{"formula": "polar orthorhombic (Pca21) ZrO2 with Ba on 6.25% of the cation sites and compensating vacancies on 3.12% of the O sites", "case": "clamped to the polar phase's (111) plane at +2% biaxial strain, in its own lowest orientation, one quasi-random Zr30Ba2O62 cell", "xc": "GGA-PBEsol", "remark": "not checked against measurements; the best-oriented polar phase is strongly distorted", "shortest edge of the pseudocubic cell [Å]": 5.098, "middle edge of the pseudocubic cell [Å]": 5.172, "longest edge of the pseudocubic cell [Å]": 5.283}
{"formula": "polar orthorhombic (Pca21) HfO2 with Ce on 12.5% of the cation sites", "case": "coherent with the (001) plane of the polar phase at +2% biaxial strain, in its own most stable orientation, one SQS supercell (Hf28Ce4O64)", "xc": "GGA-PBEsol", "remark": "not checked against measurements", "shortest edge of the pseudocubic cell [Å]": 5.010, "middle edge of the pseudocubic cell [Å]": 5.173, "longest edge of the pseudocubic cell [Å]": 5.371}
{"formula": "monoclinic (P21/c) ZrO2 with Mg on 3.12% of the cation sites, compensating vacancies on 1.56% of the O sites and uncompensated vacancies on 1.56% of the O sites", "case": "stress-free, one quasi-random Zr31MgO62 cell", "xc": "GGA-PBEsol", "remark": "not checked against measurements", "shortest edge of the pseudocubic cell [Å]": 5.131, "middle edge of the pseudocubic cell [Å]": 5.198, "longest edge of the pseudocubic cell [Å]": 5.292}
{"formula": "monoclinic (P21/c) HfO2 with Sr on 6.25% of the cation sites and Ta on 12.5% of the cation sites", "case": "stress-free, one quasi-random Hf26Ta4Sr2O64 cell", "xc": "GGA-PBEsol", "remark": "not checked against measurements", "shortest edge of the pseudocubic cell [Å]": 5.120, "middle edge of the pseudocubic cell [Å]": 5.192, "longest edge of the pseudocubic cell [Å]": 5.275}
{"formula": "antipolar o-HfO2 (Pbca) with 6.25% Gd cation substitution compensated by 1.56% vacancies on the O sublattice", "case": "coherent with the (111) plane of the polar phase at +3% biaxial strain, in its own most stable orientation, one SQS supercell (Hf30Gd2O63)", "xc": "GGA-PBEsol", "remark": "not checked against measurements", "shortest edge of the pseudocubic cell [Å]": 5.117, "middle edge of the pseudocubic cell [Å]": 5.128, "longest edge of the pseudocubic cell [Å]": 5.283}
{"formula": "antipolar orthorhombic Hf0.5Zr0.5O2 (Pbca) with 3.12% of the cations replaced by La and 1.56% of the anions by F", "case": "zero stress, one Zr16Hf15LaO63F special quasirandom structure (SQS)", "xc": "r²SCAN", "remark": "not checked against measurements", "shortest edge of the pseudocubic cell [Å]": 5.052, "middle edge of the pseudocubic cell [Å]": 5.105, "longest edge of the pseudocubic cell [Å]": 5.263}
{"formula": "P42/nmc tetragonal HfO2 containing 3.12% scandium and 3.12% vanadium on the metal sites", "case": "zero stress, one Hf30ScVO64 special quasirandom structure (SQS)", "xc": "HSE", "remark": "not checked against measurements; the tetragonal cell is distorted, and is tetragonal only on average", "shortest edge of the pseudocubic cell [Å]": 5.061, "middle edge of the pseudocubic cell [Å]": 5.085, "longest edge of the pseudocubic cell [Å]": 5.209}
{"formula": "antipolar orthorhombic (Pbca) ZrO2 with La on 6.25% of the cation sites and compensating vacancies on 1.56% of the O sites", "case": "clamped to the polar phase's (111) plane at +3% biaxial strain, in its own lowest orientation, one quasi-random Zr30La2O63 cell", "xc": "r2SCAN+rVV10", "remark": "not checked against measurements", "shortest edge of the pseudocubic cell [Å]": 5.156, "middle edge of the pseudocubic cell [Å]": 5.167, "longest edge of the pseudocubic cell [Å]": 5.342}
{"formula": "antipolar orthorhombic Pbca ZrO2 with cation fractions of 6.25% aluminum and 6.25% tantalum", "case": "coherent with the (001) plane of the polar phase at -2% biaxial strain, in its own most stable orientation, one SQS supercell (Zr28Al2Ta2O64)", "xc": "DFT-LDA", "remark": "not checked against measurements", "shortest edge of the pseudocubic cell [Å]": 4.877, "middle edge of the pseudocubic cell [Å]": 5.103, "longest edge of the pseudocubic cell [Å]": 5.178}
{"formula": "N/Cl anion-site codoped P21/c monoclinic ZrO2 at 1.56% and 1.56% of anion sites respectively", "case": "unstrained Zr32O62NCl supercell", "xc": "r²SCAN", "remark": "not checked against measurements", "shortest edge of the pseudocubic cell [Å]": 5.166, "middle edge of the pseudocubic cell [Å]": 5.256, "longest edge of the pseudocubic cell [Å]": 5.314}
{"formula": "monoclinic Hf0.5Zr0.5O2, space group P21/c, with Ca on 3.12% and W on 3.12% of cation sites", "case": "zero stress, one Hf15Zr15CaWO64 special quasirandom structure (SQS)", "xc": "GGA-PBEsol", "remark": "not checked against measurements", "shortest edge of the pseudocubic cell [Å]": 5.117, "middle edge of the pseudocubic cell [Å]": 5.196, "longest edge of the pseudocubic cell [Å]": 5.280}
{"formula": "antipolar orthorhombic (Pbca) HfO2 with Al on 12.5% of the cation sites and compensating vacancies on 3.12% of the O sites", "case": "clamped to the polar phase's (001) plane at +2% biaxial strain, in its own lowest orientation, one quasi-random Hf28Al4O62 cell", "xc": "GGA-PBEsol", "remark": "not checked against measurements", "shortest edge of the pseudocubic cell [Å]": 4.865, "middle edge of the pseudocubic cell [Å]": 5.076, "longest edge of the pseudocubic cell [Å]": 5.348}